At the revTPSS level, the (110) surface of YNbIr2Sb2 (space group Pmn21) (8.0 Å film) (remark: doubtful: it includes the strain energy of another functional's geometry) shows a surface energy per unit area of 1.92 J m⁻². At the PET-OMAD-S (machine-learned potential) level, orthorhombic Sn$_{2}$Cu(100) surface (space group Pnma) (8.0 Å film) shows a surface energy per unit area of 0.64 J m⁻². At the DFT (PBEsol) level, monoclinic SnMn$_{2}$Sr$_{2}$O$_{8}$(110) surface (space group C2/m) (5.2 Å film) shows a surface energy per unit area of 0.82 J m⁻². At the DFT (PBEsol) level, the (111) surface of Ti2Co6B (space group Fm-3m) (12.5 Å film) shows a surface energy per unit area of 2.99 J m⁻². At the SOGGA level, rhombohedral Zn$_{2}$Ir$_{3}$(10$\bar{1}$1) surface (space group R$\bar{3}$m) (4.7 Å film) (remark: doubtful: it includes the strain energy of another functional's geometry) shows a surface energy per unit area of 2.59 J m⁻². According to PET-OMAD-S (machine-learned potential), orthorhombic Ir$_{2}$Ti(100) surface (space group Cmmm) (7.7 Å film) has a surface energy per unit area of 3.05 J m⁻². At the EAM (force field) level, rhombohedral Al$_{6}$NiCo(11$\bar{2}$0) surface (space group R3m) (4.1 Å film) shows a surface energy per unit area of 1.28 J m⁻². According to DFT (PBEsol), tetragonal Ru$_{2}$LaP$_{2}$(101) surface (space group I4/mmm) (7.5 Å film) has a surface energy per unit area of 1.76 J m⁻². According to DFT (PBEsol), monoclinic Cd$_{6}$S$_{5}$Te(100) surface (space group C2) (18.9 Å film) has a surface energy per unit area of 0.42 J m⁻². According to DFT (r2SCAN), monoclinic AgLaCaTe$_{3}$(010) surface (space group P2$_{1}$/m) (10.8 Å film) has a surface energy per unit area of 0.66 J m⁻². At the DFT (r2SCAN) level, tetragonal Zn$_{4}$MoTi$_{5}$(110) surface (space group P4/mmm) (6.7 Å film) shows a surface energy per unit area of 2.06 J m⁻². At the DFT (r2SCAN) level, orthorhombic Pd$_{3}$Pt$_{4}$(010) surface (space group Immm) (5.9 Å film) shows a surface energy per unit area of 1.93 J m⁻². According to DFT (PBEsol), hexagonal InPt$_{2}$Ca(10$\bar{1}$0) surface (space group P6$_{3}$/mmc) (3.9 Å film) has a surface energy per unit area of 1.36 J m⁻². At the MS-B86bl level, the (001) surface of Hf2CrN3 (space group I4/mmm) (13.1 Å film) (remark: doubtful: it includes the strain energy of another functional's geometry) shows a surface energy per unit area of 0.94 J m⁻². According to N12, hexagonal Sc$_{2}$CS(11$\bar{2}$0) surface (space group P6$_{3}$/mmc) (5.1 Å film) (remark: doubtful: it includes the strain energy of another functional's geometry) has a surface energy per unit area of 1.79 J m⁻². At the DFT (PBEsol) level, rhombohedral Ga$_{4}$N$_{3}$P(11$\bar{2}$0) surface (space group R3m) (8.3 Å film) shows a surface energy per unit area of 0.93 J m⁻². According to DFT (r2SCAN), tetragonal ordered Cd$_{0.8}$Hg$_{0.2}$Se(100) surface (space group I$\bar{4}$m2) (8.6 Å film) has a surface energy per unit area of 0.32 J m⁻². At the DFT (PBEsol) level, cubic Fr$_{2}$Se(110) surface (space group Fm$\bar{3}$m) (11.9 Å film) shows a surface energy per unit area of 0.18 J m⁻². At the HSE12 level, orthorhombic Bi$_{3}$AgO$_{4}$Br$_{2}$(110) surface (space group Amm2) (3.9 Å film) (remark: doubtful: it includes the strain energy of another functional's geometry) shows a surface energy per unit area of 0.41 J m⁻². At the HISS+SOC level, tetragonal Ga$_{2}$CuPd$_{3}$(101) surface (space group P4/mmm) (11.7 Å film) (remark: doubtful: it includes the strain energy of another functional's geometry) shows a surface energy per unit area of 1.53 J m⁻². When InP (F-43m) is measured, the surface energy is 0.86 J/m² ((110) face, fracture surface energy). According to DFT (PBEsol), tetragonal InP(001) surface (space group P4$_{2}$/mnm) (10.4 Å film) has a surface energy per unit area of 0.67 J m⁻². According to r2SCAN+SOC, tetragonal Mg$_{4}$Sr(110) surface (space group I4/m) (10.2 Å film) (remark: doubtful: it includes the strain energy of another functional's geometry) has a surface energy per unit area of 0.69 J m⁻². At the hybrid DFT (HSE06) level, the (100) surface of NbRu3 (space group I4/mmm) (7.7 Å film) (remark: doubtful: it includes the strain energy of another functional's geometry) shows a surface energy per unit area of 2.91 J m⁻². At the DFT (r2SCAN) level, hexagonal GaCu$_{3}$Au$_{3}$(0001) surface (space group P6$_{3}$/m) (9.0 Å film) shows a surface energy per unit area of 0.97 J m⁻². At the PBEsol+SOC level, orthorhombic Mn$_{2}$La$_{3}$N$_{5}$(100) surface (space group Immm) (3.6 Å film) (remark: not the ground state) shows a surface energy per unit area of 1.11 J m⁻². According to SevenNet-l3i5 (machine-learned potential), the (110) surface of CoAu5 (space group P4/mmm) (8.1 Å film) has a surface energy per unit area of 0.93 J m⁻². At the DFT (PBEsol) level, the (100) surface of Hf7Zr3 (space group Immm) (9.6 Å film) shows a surface energy per unit area of 1.75 J m⁻². According to DFT (PBEsol), the (001) surface of Co5Pt6Ni (space group Immm) (5.6 Å film) has a surface energy per unit area of 2.65 J m⁻². According to MACE-MPA-0+D3(BJ) (machine-learned potential), monoclinic Al$_{2}$Si$_{2}$O$_{7}$(010) surface (space group C2/m) (8.1 Å film) has a surface energy per unit area of 1.40 J m⁻². At the HSEsol level, monoclinic Al$_{6}$AuPd$_{5}$(001) surface (space group P2/m) (19.5 Å film) (remark: doubtful: it includes the strain energy of another functional's geometry) shows a surface energy per unit area of 1.47 J m⁻². According to DFT (r2SCAN), monoclinic AlIn$_{2}$Sb$_{3}$(010) surface (space group Cm) (11.5 Å film) (remark: doubtful: it includes the strain energy of another functional's geometry) has a surface energy per unit area of 0.33 J m⁻². According to hybrid DFT (HSE06), the (100) surface of Ag2Zn8Ga (space group C2/m) (20.1 Å film) (remark: doubtful: it includes the strain energy of another functional's geometry) has a surface energy per unit area of 0.94 J m⁻².